DFT results

Crystal; Symmetry; System; Theory; Result
Ba3CaSr3; P63/m; (0001) slab, 13.7 Å thick; HISS; density of states within about 0.2 eV of the Fermi level 1.263 states/eV per atom
C3Ge7Si2; Cm; neutral Ge monovacancy (VGe) (site 1 of 7), calculated in a cell of 36 atoms; PBEsol; density of states within about 0.4 eV of the Fermi level 0.135 states/eV per atom